{"formula": "TlFeBr3", "sg": "Pnma", "case": "at 300 K", "xc": "r2SCAN+U+rVV10", "lattice contribution to the thermal conductivity parallel to a [W/(m K)]": 0.43, "lattice thermal conductivity κl in the b direction [W/(m K)]": 0.85, "lattice thermal conductivity along the c axis [W/(m K)]": 0.39}
{"formula": "monoclinic CrPSe₃S", "sg": "C2/m, monoclinic", "xc": "r2SCAN+rVV10 and HSE06", "wavenumber of the most intense infrared band [1/cm]": 453, "absolute infrared intensity of the most intense band [km/mol]": 822, "infrared intensity sum [km/mol]": 1597, "max. polar LO freq. [1/cm]": 492}